- wurtzite GaP (space group P63mc), (10-10) in-plane biaxial strain of +2%, no out-of-plane cell relaxation: CHGNet 0.3.0 (machine-learned potential) E(ε) − E(0) 9.115 meV per atom, average in-plane stress (tensile positive) 3.115 GPa
- rock-salt HNa, biaxial ε_∥ = -0.5%, (001) plane: DFT (PBEsol) E(ε) − E(0) 0.144 meV per atom, average in-plane stress (tensile positive) -0.286 GPa
- CoFe3 (space group P4/mmm), -0.75% biaxial strain in the (001) plane: EAM (force field) E(ε) − E(0) 0.712 meV per atom, average in-plane stress (tensile positive) -1.284 GPa
- BaCaMg2Zn2 (space group Amm2), +2% biaxial strain in the (100) plane, other dimensions held: DFT (PBE) (remark: doubtful) E(ε) − E(0) 3.962 meV per atom